Computed values

| crystal | symmetry | method | remark | net magnetic moment μ [μB per atom] |
|---|---|---|---|---|
| CdAl12Sn5O24 | Pm, #6 | r2SCANh | - | 0.00 |
| FeNi4Al | P4/mmm, #123 | DFT (r2SCAN) | - | 0.75 |
| Hf2TaMoC4 | P63/mmc | DFT (r2SCAN) | - | 0.00 |
| La4Cu2O | I4/mmm, #139 | r2SCAN+rVV10 | - | 0.00 |
| RaSn2O5 | Cmce | hybrid DFT (HSE06) | - | 0.00 |
| LiPd2Si | Fm-3m | DFT (r2SCAN) | - | 0.00 |
| Hf5B12 | R-3m | DFT (r2SCAN) | - | 0.00 |
| AlSi12C12NH | P3m1 | r2SCAN+rVV10 | - | 0.00 |
| ordered HfSb0.5As0.5 | P-6m2, #187 | DFT (r2SCAN) | - | 0.00 |
| Dy5Lu3Ir2Ga2 | F-43m, #216 | DFT (r2SCAN) | 4f moments left out | 0.00 |
| La3Bi5O8I8 | P4mm, #99 | r2SCAN+rVV10 | - | 0.00 |
| silicon ditelluride | Ibam, #72 | r2SCAN+rVV10 | - | 0.00 |
| KAlO2 | R-3m | DFT (r2SCAN) | - | 0.00 |
| Sc2ZrTaRu4 | P4/mmm | DFT (r2SCAN) | - | 0.00 |
| Zr2CO | P6_3mc, #186 | DFT (r2SCAN) | - | 0.00 |
| beryllium silicate | I-42d, #122 | DFT (r2SCAN) | - | 0.00 |
| Ta3In2C2 | R-3m, #166 | DFT (r2SCAN) | - | 0.00 |
| Pd2(SeO3)(TeO3) | Pm | r2SCAN+rVV10 | - | 0.00 |
| LiMoAsO6 | P42nm | r2SCAN+rVV10 | - | 0.00 |
| Ti2Be17 | R-3m, #166 | r2SCAN+rVV10 | - | 0.00 |
| Ba2CaZrH2O4 | P4/mbm | DFT (r2SCAN) | - | 0.00 |
| ScMn6Sn7 | Cm, #8 | DFT (r2SCAN) | - | 0.00 |
| CsTi4W6In4 | P4/mmm, #123 | DFT (PBEsol) | - | 0.00 |
| NiV11O18 | P1, #1 | DFT (r2SCAN) | the magnetic order is undecided | 0.63 |